| Crystal | Space group | Method | Heat of formation [eV per atom] | experimental value |
|---|---|---|---|---|
| NV | F-43m, No. 216 | LAK | -1.0 | NV (fcc, Fm-3m): formation enthalpy -217.1 kJ/mol, or -1.125 eV/atom |